We ran r2SCAN0 on B2NP (space group Pmc21) (+1.2% equibiaxial strain in (001)) and found that its computed band gap is 2.7 eV.